tetragonal HfSiO4 [#141], substitutional Bi on the Hf site, net charge +1 e; r2SCAN (remark: such values missed their lab check, which had only other elements); initial-state Hf 4f core-level binding energy shift relative to the pristine crystal for an atom 3.7 Å from the defect center 0.27 eV